At the r2SCAN+rVV10 level, orthorhombic CaY2Se2S2 in Pnma, No. 62 shows a calculated minimum direct energy gap of 1.67 eV.